Simulation summary

When Zn2SSe (space group Cmc21) is calculated with PET-OMat-S (machine-learned potential), the total-energy difference E − E(ordered Pm) is 2.257 meV per atom.

When LiVPt2 (space group P4/mmm) is calculated with PBEsol, the lowest Γ-point phonon frequency excluding acoustic modes (imaginary reported as negative) is 92.02 1/cm.